crystal & symmetry & case & theory & remark & result \\
\hline
(100)-oriented YTaGa$_{6}$ surface & I4mm, #107 & 8.0 Å thin film & r²SCAN & doubtful: the cells may differ in a second way, such as a distortion that only some of them made, so their differences needn't come from the stated change & density of states within about 0.2 eV of the Fermi level 0.384 states/eV per atom \\
titanium & - & thin film exposing the (0001) face, ≈9-Å-thick layer & WC & - & density of states within about 0.2 eV of the Fermi level 1.673 states/eV per atom \\
indium bismuthide & - & thin film exposing the (100) face, around 10 angstroms thick, outermost bismuth swapped out for arsenic & LDA (VWN) & - & density of states within about 0.2 eV of the Fermi level 0.305 states/eV per atom \\
(100)-oriented Nb$_{2}$WMo$_{2}$ surface & C2/m, #12 & 13.0 Å thin film & LDA & - & density of states within about 0.2 eV of the Fermi level 0.650 states/eV per atom \\
(001)-oriented face-centered cubic cobalt surface & - & 8.8 Å thin film & GGA-PBE & - & density of states within about 0.2 eV of the Fermi level 1.198 states/eV per atom; spin polarisation near the Fermi level -74.59 %; largest spin moment on one atom 1.920 μB \\
(100)-oriented alpha-diplatinum silicide surface & - & 5.9 Å thin film & GGA-PBEsol & - & density of states within about 0.2 eV of the Fermi level 0.312 states/eV per atom \\
YNbSe$_{4}$ & P2/m, #10 & atomically thin sheet, 1 monolayer & vdW-DF & - & density of states within about 0.2 eV of the Fermi level 0.160 states/eV per atom \\
indium monotelluride & - & thin film exposing the (110) face, ≈13-Å-thick layer & GGA-PBEsol & - & density of states within about 0.2 eV of the Fermi level 0.491 states/eV per atom \\
(11$\bar{2}$0)-oriented Ag$_{3}$In surface & P$\bar{6}$m2, #187 & 4.6 Å thin film & GGA-PBE & doubtful & density of states within about 0.2 eV of the Fermi level 0.482 states/eV per atom \\
(010)-oriented TaNbWC$_{3}$ surface & Imm2, #44 & 6.7 Å thin film & WC & - & density of states within about 0.2 eV of the Fermi level 0.502 states/eV per atom \\
Y2In & P63/mmc & (10-10) surface, 9.2 Å film & GGA-PBEsol & - & density of states within about 0.2 eV of the Fermi level 0.964 states/eV per atom \\
NbB & - & (001) film, about 8 Å thick & r²SCAN & doubtful & density of states within about 0.2 eV of the Fermi level 0.260 states/eV per atom \\
TaWMo$_{3}$ & Cm, #8 & - & r²SCAN & - & density of states within about 0.2 eV of the Fermi level 0.438 states/eV per atom \\
PdTiMoSe$_{6}$ & Cm, #8 & - & r2SCAN+rVV10 & - & density of states within about 0.2 eV of the Fermi level 0.240 states/eV per atom \\
(110)-oriented AgPb surface & Pm$\bar{3}$m, #221 & 7.8 Å thin film & GGA-PBEsol & - & density of states within about 0.2 eV of the Fermi level 0.504 states/eV per atom \\
(311)-oriented copper surface & Fm$\bar{3}$m, #225 & 4.3 Å thin film & r²SCAN & - & density of states within about 0.2 eV of the Fermi level 0.333 states/eV per atom \\
nickel monosilicide & - & thin film exposing the (100) face, around 8 angstroms thick, outermost silicon swapped out for aluminum & LDA & - & density of states within about 0.2 eV of the Fermi level 0.483 states/eV per atom \\
(001)-oriented marcasite iron ditelluride surface & - & 11.5 Å thin film & r²SCAN & doubtful & density of states within about 0.2 eV of the Fermi level 0.281 states/eV per atom \\
(11$\bar{2}$0)-oriented CoCuGa$_{3}$ surface & P3m1, #156 & 8.2 Å thin film & GGA-PBEsol & - & density of states within about 0.2 eV of the Fermi level 0.480 states/eV per atom \\
PdNiGe2 & Pmn21 & (100) surface, 5.2 Å film & GGA-PBE & - & density of states within about 0.2 eV of the Fermi level 0.434 states/eV per atom \\
(100)-oriented Ti$_{7}$C$_{2}$N$_{5}$ surface & C2/m, #12 & 9.4 Å thin film & GGA-PBEsol & - & density of states within about 0.2 eV of the Fermi level 0.334 states/eV per atom \\
(11$\bar{2}$0)-oriented chromium nitride surface & P$\bar{6}$m2, #187 & 7.9 Å thin film & GGA-PBE & doubtful & density of states within about 0.2 eV of the Fermi level 0.999 states/eV per atom \\
Ag2PrSi2 & I4/mmm & - & GGA-PBE & - & density of states within about 0.2 eV of the Fermi level 1.347 states/eV per atom; spin polarisation near the Fermi level 80.05 %; largest spin moment on one atom 2.029 μB \\
(10$\bar{1}$0)-oriented InAl$_{2}$ surface & P$\bar{3}$m1, #164 & 13.3 Å thin film & PBE+D3(BJ) & - & density of states within about 0.2 eV of the Fermi level 0.445 states/eV per atom \\
FeNiB2 & Pmc21 & (010) surface, 7.8 Å film & GGA-PBE & doubtful & density of states within about 0.2 eV of the Fermi level 0.792 states/eV per atom \\
α-tin monoxide & - & atomically thin sheet, 5 ML & LDA & - & density of states within about 0.2 eV of the Fermi level 0.036 states/eV per atom \\
(11$\bar{2}$0)-oriented Bh-ordered CoPt surface & - & 6.7 Å thin film & GGA-PBE & - & density of states within about 0.2 eV of the Fermi level 1.342 states/eV per atom; spin polarisation near the Fermi level -72.09 %; largest spin moment on one atom 2.037 μB \\
HfTiTe10 & Amm2 & sheet, 1 layer & PBE+D3(BJ) & doubtful & density of states within about 0.2 eV of the Fermi level 0.084 states/eV per atom \\
(110)-oriented face-centered cubic platinum surface & - & 9.7 Å thin film & GGA-PBE & - & density of states within about 0.2 eV of the Fermi level 1.792 states/eV per atom \\
(010)-oriented iridium ditelluride surface & C2/m, #12 & 6.0 Å thin film & RPBE & - & density of states within about 0.2 eV of the Fermi level 0.596 states/eV per atom \\
(110)-oriented Li$_{2}$Au$_{5}$ surface & C2/m, #12 & 8.0 Å thin film & GGA-PBEsol & doubtful & density of states within about 0.2 eV of the Fermi level 0.275 states/eV per atom \\
Hf$_{4}$PtCd & - & thin film exposing the (100) face, ~12 Å slab cut parallel to {001} of the tetragonal parent structure, with Nb occupying the outermost Hf sites & GGA-PBE & - & density of states within about 0.2 eV of the Fermi level 1.135 states/eV per atom \\